We ran ωB97M-V//ωB97X-D3(BJ) on cleavage of the Ru(CO)2–PF3 bond in gas-phase Ru(CO)2(PF3) (remark: not checked against measurements) and found that its bond dissociation energy at 0 K is 1.53 eV.
When gaseous PH2⁺ (singlet, cation of: phosphorus dihydride) is calculated with ωB97X-D3(BJ), the center–ligand internuclear distance R(P–H) is 1.423 Å and the ∠H–P–H is 92 degrees.
We ran LC-ωPBE-D3(BJ)/SMD//B3LYP-D4 on the aqueous cleavage of the Si-O bond of Si(OH)2(O⁻)-OSiH3 (a cluster model of SiO2 in an alkali) by H3PO4 (3 added explicit waters, c(etchant) = 1 mol/L, along the associative path) (remark: this method missed its lab check) and found that its ΔG‡(25 °C, largest rise from reactants or any earlier minimum) is 63.2 kJ/mol and its log10 of the reaction rate per bond in 1/s from the Eyring equation at 25 °C with 1 M etchant is 1.7.
When an O atom (bonded to 2 In and 1 Ga; 2.84 Å from the defect) at an O vacancy holding one H (charge +1; as H on metal; the missing O was bonded to 2 In, 1 Ga and 1 Zn; nearest metals In at 2.1 Å, Zn at 2.2 Å, In at 2.2 Å, Ga at 2.4 Å and In at 3.6 Å) in non-crystalline In–Ga–Zn oxide with [In]:[Ga]:[Zn] = 10:1:1 is calculated with HSE06 on r²SCAN geometries (remark: such values missed their lab check; a learned potential made the glass), the ¹⁷O quadrupolar coupling constant C_Q is 5.68 MHz.
When Cu adatom at a close-packed Mo(110) step is calculated with transition-state theory on RPBE with r²SCAN+rVV10's prefactor (remark: the same calculation in r2SCAN+rVV10 missed its lab check on barriers), the k_hop,down per path (T = 25 °C) is 160000 s⁻¹, the k_hop,down per path (T = 100 °C) is 3.8e+06 s⁻¹, the k_hop,down per path (T = 250 °C) is 1.5e+08 s⁻¹ and the k_hop,down per path (T = 400 °C) is 1.1e+09 s⁻¹.
When N on B's site in BN (F-43m) (charge 0, atom: N with 3 B at 1.46 Å, 2.3 Å from the defect) is calculated with HSE06 ΔSCF on r²SCAN geometries (remark: such values missed their lab check), the N 1s XPS chemical shift relative to the defect-free host is -2.76 eV.
When solute Ge atoms in tantalum monocarbide (Fm-3m) (rich conditions defined by equilibrium with the elemental solids or by vacancy formation energies falling to zero, other intermetallic or compound phases disregarded) is calculated with RPBE on r²SCAN geometries (remark: not checked against measurements), the Ta-rich equilibrium activation enthalpy of interstitial diffusion, with its most stable site as the zero of energy is 8.73 eV and the C-rich equilibrium activation enthalpy of interstitial diffusion, with its most stable site as the zero of energy is 9.14 eV.
We ran ωB97M-V//ωB97X-D3(BJ) on the gas-phase dissociative electron attachment e⁻ + TeH(SiMe3) → Te(SiMe3)⁻ + H (remark: not checked against measurements) and found that its thermodynamic threshold energy at 0 K is 0.58 eV.
When a free pair of neutral yttrium and zirconium atoms (lowest-energy electronic solution found, interaction potential in units of the bare nucleus–nucleus Coulomb energy) is calculated with scalar-relativistic r²SCAN (remark: not checked against measurements), the V(r)/[Z₁Z₂e²/(4πε₀r)] at a separation of 0.3 Å is 0.129, the V(r)/[Z₁Z₂e²/(4πε₀r)] at a separation of 0.35 Å is 0.101, the V(r)/[Z₁Z₂e²/(4πε₀r)] at a separation of 0.4 Å is 0.0811, the V(r)/[Z₁Z₂e²/(4πε₀r)] at a separation of 0.45 Å is 0.0661, the V(r)/[Z₁Z₂e²/(4πε₀r)] at a separation of 0.5 Å is 0.0524 and the V(r)/[Z₁Z₂e²/(4πε₀r)] at a separation of 0.6 Å is 0.0344.
When a complex of a N-for-O substitution and a N-for-O substitution (N_O–N_O) in corundum (aluminum oxide) (global-minimum configuration found for each charge state) is calculated with HSE06 hybrid DFT (remark: not checked against measurements), the V_rel (q = 0) is 3.9 Å³, the dE_f/dε for biaxial strain in the (001) plane, tension positive, q = 0 is -171 meV/%, the dE_f/dε for uniaxial stress ∥ [100] (ε > 0 in tension, q = 0, min. over orientations) is -88 meV/% and the dE_f/dε for uniaxial stress ∥ [100] (ε > 0 in tension, q = 0, max. over orientations) is -22 meV/%.
We ran scalar-relativistic Hartree-Fock on a free pair of neutral beryllium and xenon atoms (lowest-energy electronic solution found, vs. two non-interacting atoms) (remark: not checked against measurements) and found that its interatomic potential at 0.9 Å is 87.68 eV, its interatomic potential at 1 Å is 62.06 eV, its interatomic potential at 1.1 Å is 44.44 eV, its interatomic potential at 1.2 Å is 31.84 eV, its interatomic potential at 1.3 Å is 22.78 eV and its interatomic potential at 1.4 Å is 16.31 eV.
We ran HSE06 on r²SCAN geometries on an In atom (bonded to 5 O at 2.12 to 2.18 Å) in amorphous In2O3 (a-In2O3) (quenched sample no. 1, free of defects) (remark: such values missed their lab check, which had only other elements; a learned potential made the glass; the sign means little, as η is near 1) and found that its nuclear quadrupole interaction constant C_Q(¹¹⁵In) is 152 MHz.
We ran rev-vdW-DF2 on SiH3N(CH3)2 adsorbed on Si-terminated IrSi(011) (axes b < a < c) precovered with 3.8 PF3 per nm² (cell cross-section 1.57 nm^2) (remark: this method missed its lab check on clean surfaces) and found that its adsorption energy E_ads (negative = bound) is -0.73 eV.
When one H2 molecule in Si42C10O64 model of amorphous silicon oxycarbide containing 9 at.% carbon and no hydrogen is calculated with rev-vdW-DF2 on r²SCAN+rVV10 geometries (remark: not checked against measurements; the glass is a bond-switching model), the median permeation barrier over 5 cells (highest point on the lowest-barrier path through the glass, relative to the free gas) is 0.18 eV and the migration barrier from the lowest-energy site to the highest saddle point on the most favorable path through the glass, median across 5 simulation cells is 0.33 eV.
When the reaction Ge2H6(g) → GeH3* + GeH3* (dissociative adsorption; GeH3 goes to the Si atom and GeH3 to the Ge atom) at two bonded surface atoms (bare Si and bare Ge) on H-covered Si(110) surface, apart from the reacting sites (periodic surface cell, 1.25 nm²) is calculated with r²SCAN+rVV10, the d(Ge–Si) at the TS (bond formed) is 2.61 Å, the TS distance between the two Ge atoms that become bonded is 2.74 Å, the d(Ge–Ge) at the TS (bond cleaved) is 2.57 Å and the lower limit of the transition-state imaginary frequency is 112 cm-1.
We ran HSE06 hybrid DFT on an unsaturated bond on a Si atom bonded to three other Si atoms, close to the interface of HfO2 on Si(001) (0.7 Å into the Si from interface 2, the lower (001) face of Si against HfO2, Fermi level at the VBM of Si, against H2 molecules) (remark: one site in one model; not checked against measurements) and found that its E_f from the H-passivated site, q = +1 is 1.26 eV, its E_f from the H-passivated site, q = 0 is 1.16 eV and its E_f from the H-passivated site, q = -1 is 1.21 eV.
When one He atom in amorphous AlN (at one cell's lowest site, centred 2.29 Å from the nearest atom of the undisturbed glass, closest contact He to Al 2.34 Å, at rest) is calculated with r²SCAN+rVV10 (remark: a learned potential made the glass), the Bader atomic charge Q(He) is -0.06 e, the largest shift in position of a host atom is 0.08 Å and the ΔE_strain of the amorphous host is 0.03 eV.
We ran RPBE//r²SCAN+rVV10 on the reaction Cu* + 2 H(Me2amd)(g) → Cu(Me2amd)2(g) + H2(g) (Me2amd = N,N'-dimethylacetamidinate) at the added Cu atom (originally bonded to 3 Cu) on Cu(111) with an adatom (1.37 nm^2 surface supercell) (remark: not checked against measurements) and found that its overall reaction energy, normalised to the number of atoms removed is 1.34 eV.
When the reaction SiCl2CH3* → SiClCH3* + Cl* on Co/Si-terminated CoSi(100) is calculated with RPBE//rev-vdW-DF2 (remark: not checked against measurements), the surface reaction energy ΔE, each adsorbate in its own cell is 0.17 eV.
When B2 ScRu ((110) surface orientation, [001] transport direction, no grain boundaries, purely diffuse surface scattering) is calculated with r²SCAN + a Boltzmann size-effect model (remark: not checked against measurements; its bulk resistivity comes from a calculation that missed its lab check), the film resistivity ρ at t = 5 nm, T = 295 K is 11.1 uOhm cm, the film resistivity ρ at t = 10 nm, T = 295 K is 8.89 uOhm cm and the film resistivity ρ at t = 20 nm, T = 295 K is 7.75 uOhm cm.
We ran ωB97X-D3(BJ) on gaseous PtCl(CO)2⁺ (singlet, cation of: dicarbonylchloroplatinum) and found that its net Hirshfeld charge on the Pt atom is 0.57 e, its net Hirshfeld charge on the Cl atom is -0.07 e, its lowest Hirshfeld charge on any carbonyl ligand is 0.23 e and its maximum Hirshfeld ligand charge q_max(CO) is 0.27 e.
When beryllium-doped wurtzite Zn0.67Mg0.33O (16.7% of cation sites) (fully relaxed Zn24Mg16Be8O48 supercell, one special quasi-random structure) is calculated with DFT (PBEsol) (remark: not checked against measurements), the longitudinal bulk acoustic wave velocity along the c axis, open circuit is 7.12 km s⁻¹.
When an O atom (bonded to 1 In and 3 Zn at 1.97 to 2.13 Å) in indium zinc oxide (amorphous, 1 In per 5 Zn) (quenched sample no. 1, free of defects) is calculated with LAK on r²SCAN geometries (remark: such values missed their lab check; a learned potential made the glass), the ¹⁷O quadrupolar coupling constant C_Q is -2.16 MHz.
We ran r²SCAN+rVV10//rev-vdW-DF2 on the reaction SiH2* → SiH* + H* on Co(0001) (remark: not checked against measurements) and found that its surface reaction energy ΔE, each adsorbate in its own cell is -0.18 eV.
When Sc substituting for Al paired with O substituting for N at the 180° domain wall on (10-10) in wurtzite AlN (inversion boundary IDB* with zigzag structure, defect charge state +1, located at (0.333, 0.667, 0) and (0.667, 0.333, 0) of the paraelectric parent cell, periodic wall area 93 Å² per defect, wall moved without bending) is calculated with LDA on r²SCAN+rVV10 geometries (remark: not checked against measurements), the barrier to domain-wall motion in the defect-free reference, same wall area is 2.976 eV.
We ran B2GP-PLYP-D3(BJ)//ωB97X-D3(BJ) on the gas-phase dissociation AlMe(OEt) → AlMe + OEt (remark: not checked against measurements; a structure keeps a stray imaginary mode) and found that its bond dissociation energy at 0 K is 3.41 eV.
When a Mn-on-C substitution in 3C-CSi (F-43m, #216) (+1 charge state with 2 unpaired spins, manganese displaced to an interstitial-like position next to its vacated site, excluding scattering by free carriers) is calculated with PBEsol (partly with r²SCAN force constants) + T-matrix and Boltzmann transport (remark: the same calculation in r2SCAN missed its lab check on dopants that give free carriers; the defect's scattering is probably a little low; leaves out scattering by the defect's spin or reorientation; may not be converged in the phonon mesh; from a small supercell, whose images affect the defect strongly), the threshold defect concentration (10% decrease in lattice thermal conductivity κ_lat, 300 K) is 2e+18 cm^-3 and the threshold defect concentration (50% decrease in lattice thermal conductivity κ_lat, 300 K) is 3.4e+19 cm^-3.
When the mean line of the regular O atoms inside the orthorhombic HfO2 in a stack of layer of (100)-oriented o-HfO2 with an amorphous Al2O3 underlayer is calculated with r²SCAN ΔSCF on HSE06 geometries (remark: one small model of the interface), the core-level O 1s binding energy (from the valence band maximum of orthorhombic HfO2, calibrated to one measured line) is 528.09 eV.
When the reaction Hf(NMe2)4 → HfC8H24N4* (in which the surface's N-Si bond parts; Hf(NMe2)4 = tetrakis(dimethylamido)hafnium) on amorphous Si3N4 with 4.3 NH2 and 4.3 NH per nm² (1.16 nm² cell) is calculated with HSE06-D3(BJ)//r²SCAN+rVV10 (remark: not checked against measurements; its edge-sharing tetrahedra may be unusually reactive; one patch of a glass that a learned potential made; other bonds change too; the slab has a lower form), the reaction energy from the separated reactants to the adsorbed products, with the surface annealed is -2.22 eV.
When the reaction [C2H3O2]* + Mo(cht)(CO)3 → [C2H3O2]Mo(cht)(CO)2* + CO (Mo(cht)(CO)3 = tricarbonyl(cycloheptatriene)molybdenum) at a full inhibitor layer of acetic acid (bound by AcOH → C2H3O2* + ½ H2; 7.4 per nm²) on clean W(110) surface (1.48 nm² slab cell, gas phase at 10 Pa) is calculated with transition-state theory on r²SCAN+rVV10 (remark: not checked against measurements; an unconfirmed saddle; with estimated vibrations), the Arrhenius activation energy E_a with the adsorbed state as initial state, T = 250 °C is 1.55 eV, the log₁₀ of the Arrhenius prefactor for the surface reaction starting from the adsorbed state, in s⁻¹, at 250 °C is 9.4, the log k (base 10, k in s⁻¹) for the surface reaction from the adsorbed state at 250 °C is -5.5, the common logarithm of the rate coefficient for the reverse process (per second) at 250 °C is 9.9 and the log10 of the reaction probability at 250 °C is -18.1.
When the solution equilibrium [Sc(H2O)7]^3+ + HO2^- <=> [Sc(HO2)(H2O)5]^2+ + 2 H2O with water as the solvent (ligand, in any protonation state: peroxide) is calculated with ωB97M-V/C-PCM//B3LYP-D4 with no outer waters (remark: the same calculation in ωB97M-V/SMD missed its lab check), the lg K for complex formation at 25 °C is 34.5.
When the dissociation of gaseous OsF5⁺ into OsF4 and F⁺ is calculated with ωB97M-V//ωB97X-D3(BJ) (remark: not checked against measurements; a ground state's spin is unsure), the 0 K dissociation energy is 9.24 eV.